First-principles data

* OH-terminated α-cristobalite SiO₂(101) with 4.9 OH nm⁻² as single silanols, reaction O-H* + SiMe3(NHSiMe3) + MeNH2 → O-SiMe3* + SiMe3(NH2) + MeNH2 (first ligand exchange), slab area 1.63 nm² per cell: RPBE//r2SCAN+rVV10 (remark: r2SCAN+rVV10 missed its lab check on barriers; a higher saddle may lie on the way; a lower path may exist; the saddle covers only a later part of the step) activation energy from the adsorbed state 1.10 eV, ΔE‡ relative to separated reactants 0.99 eV, effective activation barrier E_eff (maximum height of any state above any preceding state, desorption included) 1.10 eV